Calculated properties

Hf5C4N [Immm, orthorhombic] by DFT-r2SCAN => shear modulus 205 GPa, Young's modulus 484 GPa, Poisson ratio 0.18, density 12.9 g/cm³, hydrostatic bulk modulus 253 GPa, universal anisotropy index 0.01